Simulation summary

PET-MAD-S 1.6 (machine-learned potential) gives CoPdGe2 [Pmn21, no. 31] a mean atomic volume of 14.5 Å^3/atom.

PET-OMat-S (machine-learned potential) predicts that Pb4GeSn3 [P2, no. 3] has a mean atomic volume of 38.3 Å^3/atom.